Calculations on CrEr3Ge2 [Pnma, #62] with PBE yield an energy of formation of -0.52 eV/atom.
With r²SCAN, we obtain for WSi2 [Fm-3m] a density of 7.939 g/cm³, a mean distance to the nearest neighbour of 2.536 Å, a lattice constant a of 5.856 Å and a shortest distance from W to another atom of 2.536 Å. When WSi2 (MoSi2 type (C11b), I4/mmm) is measured, the density is 9.75 g/cm³ (X-ray density).
Calculations on ordered PbSn2Se1.5Te1.5 [P2/m, #10] ((001) biaxial strain, ε∥ = -3.6%, ε⊥ = 0) with LDA yield a theoretical band gap of 0.00 eV.
Calculations on wurtzite CdSe [P63mc] with HSE06 yield a theoretical band gap of 1.64 eV. As measured, CdSe (P63mc) has a band gap of 1.74 eV (hexagonal).